MnPd9Au2 (space group No. 123) by DFT (LDA) => V/N 14.5 Å^3/atom